Simulation summary

crystal  symmetry  system  theory  remark  result
1T-ZrS2  P-3m1  O on S's site, in the growth that favours it most  r2SCAN+rVV10 with HSE06 band edges  -  formation energy (charge 0, Fermi level at VBM) 0.71 eV
MgSrBaSi2O7  P2_1, #4  La_Sr, in the growth that favours it most  r2SCAN with HSE06 band edges  further charges may be stable  formation energy (charge +1, Fermi level at VBM) -4.21 eV